Calculated properties

At the PBEsol on HSE06 geometries level, a Pt substitutional on Ti (PtTi) in antiferrodistortive strontium titanium trioxide (charge +1, spin 1/2, about C1 symmetry, nucleus: Sr with 12 O at 2.64 to 2.86 Å, 3.38 Å from the atom with the most spin) (remark: some of the distortion may be the host's own; the isotropic part lacks core polarization) shows a ⁸⁷Sr Fermi contact constant a of -0.87 MHz and an axial hyperfine constant b(⁸⁷Sr) (with A∥ = a + 2b) of -0.35 MHz.

According to DD-PBE0 on HSE06 geometries, Sr on La's site next to Y on La's site in hexagonal La2O3 in P-3m1 (charge 0, spin 1/2, about C1 symmetry, nucleus: Sr with 7 O at 2.42 to 2.88 Å, part of the defect, 2.72 Å from the atom with the most spin) (remark: a lower, rearranged state exists; the isotropic part lacks core polarization) has a ⁸⁷Sr Fermi contact constant a of 6.69 MHz and an axial hyperfine constant b(⁸⁷Sr) (with A∥ = a + 2b) of 0.40 MHz.

According to PBEsol on HSE06 geometries, the Sr-Ti pair (SrHf–TiHf) in monoclinic hafnium(IV) oxide (charge -1, spin 1/2, about C1 symmetry, nucleus: Sr with 7 O at 2.27 to 2.55 Å, part of the defect, 4.45 Å from the atom with the most spin) (remark: this charge is never the stable one; the isotropic part lacks core polarization) has a ⁸⁷Sr Fermi contact constant a of -7.97 MHz and an axial hyperfine constant b(⁸⁷Sr) (with A∥ = a + 2b) of -2.43 MHz.

According to DFT-HSE06, Sr on Al's site in wurtzite AlN in P63mc (charge 0, spin 1/2, about Cs symmetry, nucleus: Sr with 5 N at 2.28 to 2.95 Å, part of the defect, 2.28 Å from the atom with the most spin) (remark: the isotropic part lacks core polarization) has a ⁸⁷Sr Fermi contact constant a of -9.06 MHz and an axial hyperfine constant b(⁸⁷Sr) (with A∥ = a + 2b) of -15.5 MHz.

At the DFT-HSE06 level, the Ge-Sr pair (GeZr–SrZr) in baddeleyite (zirconium(IV) oxide) (charge -1, spin 1/2, about C1 symmetry, nucleus: Sr with 7 O at 2.29 to 2.57 Å, part of the defect, 4.45 Å from the atom with the most spin) (remark: this charge is never the stable one; the isotropic part lacks core polarization) shows a ⁸⁷Sr Fermi contact constant a of -7.59 MHz and an axial hyperfine constant b(⁸⁷Sr) (with A∥ = a + 2b) of -2.07 MHz.

At the r2SCAN on HSE06 geometries level, the Sr-W pair (SrHf–WHf) in hafnium zirconate in Pc (polar orthorhombic phase, Hf and Zr in alternate (001) planes, charge -2, spin 1, about C1 symmetry, nucleus: Sr with 8 O at 2.26 to 3.02 Å, part of the defect, 3.71 Å from the atom with the most spin) (remark: the isotropic part lacks core polarization) shows a ⁸⁷Sr Fermi contact constant a of -0.47 MHz and an axial hyperfine constant b(⁸⁷Sr) (with A∥ = a + 2b) of -0.14 MHz.